Formula  Theory  D_calc [g/cc]
glaserite-type K3O8V2Yb  DFT-r2SCAN  3.85